{"formula": "orthorhombic CeNi4Si", "sg": "#65", "xc": "hybrid DFT (HSE06)", "calculated band gap [eV]": 0.0}
{"formula": "orthorhombic BiMn2PtO8", "sg": "#65", "xc": "hybrid DFT (HSE06)", "calculated band gap [eV]": 0.0}
{"formula": "triclinic ordered K2Sn0.5Si0.5S3", "sg": "#1", "xc": "r2SCAN+rVV10", "calculated band gap [eV]": 2.9}
{"formula": "K3Nb3Si2O13", "sg": "P-62c", "xc": "hybrid DFT (HSE06)", "calculated band gap [eV]": 3.7}
{"formula": "rhombohedral FrAmTe2", "sg": "#166", "xc": "hybrid DFT (HSE06)", "calculated band gap [eV]": 0.4}
{"formula": "tetragonal CsCmTe4", "sg": "#125", "xc": "hybrid DFT (HSE06)", "calculated band gap [eV]": 0.8}
{"formula": "orthorhombic Rb2CuAuO4", "sg": "#38", "xc": "hybrid DFT (HSE06)", "calculated band gap [eV]": 2.4}
{"formula": "orthorhombic V2Pd8Ge", "sg": "#71", "xc": "DFT (r2SCAN)", "calculated band gap [eV]": 0.0}
{"formula": "tetragonal TiCuZn6", "sg": "#123", "xc": "DFT (r2SCAN)", "calculated band gap [eV]": 0.0}
{"formula": "rhombohedral GaNb4Te8", "sg": "#160", "xc": "r2SCAN+rVV10", "calculated band gap [eV]": 0.3}
{"formula": "monoclinic Rb3Nd2TbTe6", "sg": "#12", "xc": "hybrid DFT (HSE06)", "remark": "4f levels left out", "calculated band gap [eV]": 1.9}
{"formula": "tetragonal Cd4BeTe5", "sg": "#82", "xc": "GW (G₀W₀@r2SCAN)", "calculated band gap [eV]": 2.2}
{"formula": "monoclinic Tl3Mg2SbS6", "sg": "#12", "xc": "hybrid DFT (HSE06)", "calculated band gap [eV]": 0.6}
{"formula": "tetragonal Cu3NiS4", "sg": "#121", "xc": "hybrid DFT (HSE06)", "calculated band gap [eV]": 0.0}
{"formula": "tetragonal Na2CoH5", "sg": "#123", "xc": "hybrid DFT (HSE06)", "calculated band gap [eV]": 2.7}
{"formula": "Ba2InNpO6", "sg": "Fm-3m", "xc": "hybrid DFT (HSE06)", "calculated band gap [eV]": 2.9}
{"formula": "monoclinic Li3MnNbO6", "sg": "#5", "xc": "hybrid DFT (HSE06)", "calculated band gap [eV]": 3.8}
{"formula": "orthorhombic BiCuZrS4", "sg": "#74", "xc": "hybrid DFT (HSE06)", "calculated band gap [eV]": 0.9}
{"formula": "hexagonal LaCeH2Cl4", "sg": "#187", "xc": "hybrid DFT (HSE06)", "calculated band gap [eV]": 4.3}
{"formula": "monoclinic Ba2Cu3O6", "sg": "#10", "xc": "hybrid DFT (HSE06)", "calculated band gap [eV]": 1.7}
{"formula": "orthorhombic MgPd5", "sg": "#65", "xc": "DFT (r2SCAN)", "calculated band gap [eV]": 0.0}
{"formula": "orthorhombic RbNa2AgO2", "sg": "#58", "xc": "DFT (r2SCAN)", "calculated band gap [eV]": 2.2}
{"formula": "monoclinic CrNpOS2", "sg": "#12", "xc": "hybrid DFT (HSE06)", "calculated band gap [eV]": 1.0}
{"formula": "triclinic SrCa7Mn5Ti3O22", "sg": "#1", "xc": "hybrid DFT (HSE06)", "calculated band gap [eV]": 1.5}
{"formula": "hexagonal Gd3CuAl3Ge2", "sg": "#189", "xc": "DFT (r2SCAN)", "calculated band gap [eV]": 0.0}
{"formula": "orthorhombic CsNaLiH3", "sg": "#63", "xc": "hybrid DFT (HSE06)", "calculated band gap [eV]": 3.9}
{"formula": "orthorhombic Ba2ScAs2", "sg": "#72", "xc": "r2SCAN+rVV10", "calculated band gap [eV]": 0.0}
{"formula": "hexagonal Tb3FeAlS7", "sg": "#173", "xc": "hybrid DFT (HSE06)", "remark": "4f levels left out", "calculated band gap [eV]": 2.5}
{"formula": "orthorhombic Sc8Fe2Ag", "sg": "#44", "xc": "DFT (r2SCAN)", "calculated band gap [eV]": 0.0}
{"formula": "CuPdSnS4", "sg": "Imma", "xc": "DFT (r2SCAN)", "calculated band gap [eV]": 0.0}
{"formula": "NaH3", "sg": "C2/m", "xc": "hybrid DFT (HSE06)", "calculated band gap [eV]": 3.9}
{"formula": "Cu(HSO4)2", "sg": "P21/c", "xc": "DFT (r2SCAN)", "calculated band gap [eV]": 1.3}